First-principles data

Task: estimate the PBE result for a neutral N interstitial in Sc2In2GaN5 in R3m (30-atom cell).
Answer: total spin moment per cell 1 μ_B and maximum site-projected spin moment 0.308 μ_B

Q: What does PBE+D3 give for the (0 1 0) facet of Ga5InP6 in Cm (film thickness 17.5 Å)?
A: The EA is 4.19 eV.

Q: What does PBEsol give for Al2Hf4CN in P-3m1?
A: The DOS near EF (about ±0.4 eV) is 0.343 states/eV per atom.

Task: estimate the r2SCAN result for a neutral Li vacancy in layered LiTiO2 in R-3m (28-atom cell).
Answer: DOS near EF (about ±0.4 eV) 0.418 states/eV per atom